At the DFT-PBEsol level, Ag2CuAlSe4 (I-4) shows an average DOS within approximately ±0.4 eV of the Fermi level of 0.595 states/eV per atom.

At the DFT-PBEsol level, a Li_Si center in hexagonal pentaniobium trisilicide (1 in 12) (remark: doubtful: the average over energy may be far from the value at the Fermi level itself, and can even change the other way) shows an average DOS within approximately ±0.4 eV of the Fermi level of 0.666 states/eV per atom.

According to rev-vdW-DF2, a neutral V_Zn center (site 4 of 5) in tetragonal GaLa₂Zn₇ (P-4m2) (30-atom cell) has an average DOS within approximately ±0.4 eV of the Fermi level of 0.623 states/eV per atom.

At the DFT-PBEsol level, a Cu_Ti center in CsCl-type RuTi (1 in 16) shows an average DOS within approximately ±0.4 eV of the Fermi level of 0.380 states/eV per atom.

According to HISS, a neutral V_P center (5-fold site) in orthorhombic Cu₄La₃P₄ (Immm) (33-atom cell) has an average DOS within approximately ±0.4 eV of the Fermi level of 0.309 states/eV per atom.

According to WC, PuTa2Rh9 (P-3m1) has an average DOS within approximately ±0.4 eV of the Fermi level of 1.175 states/eV per atom, a degree of spin polarisation around E_F of 43.87 % and a maximum local spin moment of 3.823 μ_B.

According to HSE12s, a Bi_Sn center in orthorhombic SeSnTe (Pnma) (1 in 8) has an average DOS within approximately ±0.4 eV of the Fermi level of 0.181 states/eV per atom.

According to DFT-PBEsol, rhombohedral CoNi₅Pd₂ (R3m) has an average DOS within approximately ±0.4 eV of the Fermi level of 1.400 states/eV per atom, a degree of spin polarisation around E_F of -63.69 % and a maximum local spin moment of 1.827 μ_B.

According to DFT-r2SCAN, a neutral V_Ni center in tetragonal MgNi₄P₂ (P4₂/mnm) (28-atom cell) has an average DOS within approximately ±0.4 eV of the Fermi level of 0.530 states/eV per atom.

According to r²SCAN+SOC, a Hf_Y center (site 3 of 3) in tetragonal AgMg₄Y₅ (P4/mmm) (1 in 20) has an average DOS within approximately ±0.4 eV of the Fermi level of 0.937 states/eV per atom.

According to DFT-HSE06, orthorhombic Ag₃BiTe₄ (Pmn2₁) has an average DOS within approximately ±0.4 eV of the Fermi level of 0.411 states/eV per atom.

At the DFT-PBEsol level, a neutral V_La center (next to 1 Ge and 5 Se) in tetragonal GeLa₅Se₄ (I4/m) (30-atom cell) shows an average DOS within approximately ±0.4 eV of the Fermi level of 0.423 states/eV per atom.

According to HSE03, an Au_Zn center (4-fold site) in orthorhombic GaPt₄Sr₂Zn₃ (C222) (1 in 9) has an average DOS within approximately ±0.4 eV of the Fermi level of 0.279 states/eV per atom.

According to r²SCAN+SOC, a neutral V_Mg center (site 2 of 2) in orthorhombic La₄Mg₃ (Cmmm) (28-atom cell) has an average DOS within approximately ±0.4 eV of the Fermi level of 1.333 states/eV per atom.

At the r²SCAN+SOC level, Pd substituting for Rh in TiRh3 (Pm-3m) (1 in 24) shows an average DOS within approximately ±0.4 eV of the Fermi level of 0.822 states/eV per atom.

At the DFT-HSE06 level, hexagonal HfIn₇Pt₁₂ (P-6m2) (close pair) shows an average DOS within approximately ±0.4 eV of the Fermi level of 0.195 states/eV per atom.